DFT results

DFT-r2SCAN run on HfSnTe4 (hafnium tin telluride) (P3m1, no. 156), bismuth substituting for tellurium (site 3 of 4), 1 in 16 (remark: doubtful: it includes the strain energy of another functional's geometry) finished: substitutional energy = 1.95 eV
DFT-PBEsol run on La3AuGa3Ge2 (lanthanum gold gallium germanide) (P31m, no. 157), cadmium substituting for gold, 1 in 6 finished: substitutional energy = 0.98 eV
DFT-PBEsol run on Sr5RhAg2 intermetallic (P-1, no. 2), ruthenium substituting for rhodium, 1 in 4 finished: substitutional energy = 1.86 eV
MACE-MPA-0+D3(BJ) (machine-learned potential) run on chalcopyrite copper gallium telluride (I-42d, no. 122), indium substituting for copper, 1 in 8 finished: substitutional energy = 0.66 eV
r²SCAN+SOC run on Cd3ZnS4 (cadmium zinc sulfide) (R3m, no. 160), indium substituting for zinc, 1 in 4 (remark: doubtful) finished: substitutional energy = 1.17 eV
DFT (LDA) run on NbTa4CN4 (P3m1, no. 156), antimony substituting for niobium, 1 in 4 (remark: doubtful: it includes the strain energy of another functional's geometry) finished: substitutional energy = 5.02 eV
DFT-r2SCAN run on SnPbSeTe (R-3m, no. 166), antimony substituting for tellurium (next to 6 Pb), 1 in 8 (remark: doubtful) finished: substitutional energy = 1.19 eV
BEEF-vdW run on Cd3Zn4O7 (cadmium zinc oxide) (Cm, no. 8), copper substituting for zinc (site 3 of 4), 1 in 12 (remark: doubtful: it includes the strain energy of another functional's geometry) finished: substitutional energy = 2.43 eV
DFT-r2SCAN run on Ba4BiSe2 (barium bismuth selenide) (I4_1/amd, no. 141), zirconium substituting for barium, 1 in 16 finished: substitutional energy = 3.18 eV
DFT-r2SCAN run on awaruite (FeNi3), calcium substituting for iron, 1 in 8 (remark: doubtful: it includes the strain energy of another functional's geometry) finished: substitutional energy = 1.78 eV
DFT-r2SCAN run on Ga3In4As3Sb4 (P1, no. 1), zinc substituting for indium (site 1 of 4), 1 in 8 finished: substitutional energy = 0.37 eV
DFT-r2SCAN run on TiPdGe (titanium palladium germanide) (P31m, no. 157), niobium substituting for palladium, 1 in 9 finished: substitutional energy = 0.33 eV
DFT-HSE06 run on AlCa2GeP (P-1, no. 2), indium substituting for aluminum, 1 in 6 finished: substitutional energy = 0.61 eV
r²SCAN+rVV10 run on Ca3Mn2O7 (Cmc21), H substituting for O (site 3 of 4), 1 in 28 (remark: not the ground state; doubtful: it includes the strain energy of another functional's geometry) finished: substitutional energy = 2.77 eV
DFT-PBEsol run on P4N6O (Pnnm, no. 58), arsenic substituting for phosphorus (next to 4 N), 1 in 16 finished: substitutional energy = 3.13 eV
PET-OMat-S (machine-learned potential) run on hafnium oxide (Pca2_1, no. 29), tin substituting for hafnium, 1 in 8 finished: substitutional energy = 6.16 eV
SG4 run on Zr6CN (P-31c, no. 163), phosphorus substituting for nitrogen, 1 in 4 (remark: doubtful: it includes the strain energy of another functional's geometry) finished: substitutional energy = 1.59 eV
AM05 run on Cd4PbS3Se2 (C2/m, no. 12), zinc substituting for cadmium (next to 3 S and 3 Se), 1 in 12 (remark: doubtful: it includes the strain energy of another functional's geometry) finished: substitutional energy = 0.18 eV
DFT-HSE06 run on In3PAs2 (Pm, no. 6), germanium substituting for phosphorus (site 1 of 2), 1 in 4 (remark: doubtful: it includes the strain energy of another functional's geometry) finished: substitutional energy = 1.63 eV
optPBE-vdW run on Ag2GeSTe2 (Cm, no. 8), magnesium substituting for silver, 1 in 12 (remark: doubtful: it includes the strain energy of another functional's geometry) finished: substitutional energy = -1.82 eV
DFT-r2SCAN run on Zr5Sn3C (P63/mcm), Pb substituting for Sn, 1 in 12 finished: substitutional energy = 0.61 eV
DFT-PBEsol run on Ta2Co intermetallic (I4/mcm, no. 140), nickel substituting for tantalum, 1 in 16 finished: substitutional energy = 0.63 eV
DFT (LDA) run on Cu2HgSiSe4 (Pmn21), Te substituting for Hg, 1 in 4 (remark: doubtful: it includes the strain energy of another functional's geometry) finished: substitutional energy = 1.88 eV
DFT-HSE06 run on AlIn4N2As3 (Cm, no. 8), silicon substituting for indium (next to 4 As), 1 in 12 finished: substitutional energy = -0.19 eV
r²SCAN+SOC run on Ca2Rh3Al intermetallic (R-3m, no. 166), zinc substituting for aluminum, 1 in 4 (remark: doubtful: it includes the strain energy of another functional's geometry) finished: substitutional energy = 0.88 eV
DFT-r2SCAN run on YNiZn4 intermetallic (P-6m2, no. 187), lithium substituting for zinc (6-fold site), 1 in 24 finished: substitutional energy = 0.31 eV
DFT-HSE06 run on hexagonal Mn3Ge, platinum substituting for germanium, 1 in 6 (remark: doubtful: it includes the strain energy of another functional's geometry) finished: substitutional energy = -0.80 eV
SevenNet-l3i5 (machine-learned potential) run on güggenite (Cu2MgO3), iridium substituting for magnesium, 1 in 8 finished: substitutional energy = 5.45 eV
DFT-HSE06 run on Hf2TiInC (P2/m), Na substituting for Hf, 1 in 12 finished: substitutional energy = 1.81 eV
DFT-HSE06 run on Y2RuFeSi2 (yttrium ruthenium iron silicide) (P-4m2, no. 115), gallium substituting for silicon, 1 in 8 finished: substitutional energy = 0.96 eV
DFT-HSE06 run on niobium gallium carbide MAX phase, oxygen substituting for carbon, 1 in 8 finished: substitutional energy = -0.71 eV
HSE06+D3(BJ) run on Sn2Ta2S7Se (P3m1, no. 156), antimony substituting for sulfur (site 1 of 7), 1 in 28 finished: substitutional energy = 2.58 eV